Calculated properties

| Crystal | System | Theory | Remark | log10 of the net rate per site in s⁻¹ at 150 °C, for this reaction in the absence of competing ones | log10 of the net rate per site in s⁻¹ at 250 °C, for this reaction in the absence of competing ones | log10 of the net rate per site in s⁻¹ at 350 °C, for this reaction in the absence of competing ones | log10 of the net rate per site in s⁻¹ at 450 °C, for this reaction in the absence of competing ones |
|---|---|---|---|---|---|---|---|
| methyl-functionalized amorphous SiO2 (model of SiOCH) with 2.8 Si-CH3/nm² and 1.4 OH/nm² | reaction aniline → NHPh* + H* (by N-H scission, opening one of the surface's Si-O bonds), 1.45 nm² surface unit cell, gas-phase pressure of 10 Pa | transition-state theory on optB88-vdW//r2SCAN+rVV10 | r2SCAN+rVV10 missed its lab check on sticking probabilities; one patch of a glass that a learned potential made; the product can fall back, so it assumes a further step that takes 1 s; the slab may have a lower form | -8.2 | -9.2 | -9.9 | -10.4 |
| β-Si3N4(0001) with 6.0 OH and 6.0 NH per nm² | reaction O-H* + Ru(EtCp)(dmpd) → O-Ru(EtCp)* + Hdmpd (Ru(EtCp)(dmpd) = (2,4-dimethylpentadienyl)(ethylcyclopentadienyl)ruthenium), 1.50 nm² cell, gas at 10 Pa | transition-state theory on optB88-vdW//r2SCAN+rVV10 | r2SCAN+rVV10 missed its lab check on sticking probabilities; the slab has a lower form | -5.5 | -3.3 | -1.9 | -1.2 |